amorphous InGaZnO4 of low density (5.53 g/cm³), 12 O atoms (those within 4 Å of the defect) at an O vacancy (charge +2; the missing O was bonded to 2 In and 2 Zn; nearest metals In at 2.0 Å, Zn at 2.5 Å, In at 2.6 Å, Zn at 3.1 Å and Zn at 3.3 Å)
functional: r2SCAN
remark: not checked against measurements; a learned potential made the glass; includes a lasting rearrangement of the glass; without the cell's charged background, about 0.2 eV higher per unit of positive charge
mean initial-state O 1s core-level shift (CLS) in binding energy vs. the same atoms without the defect: 0.11 eV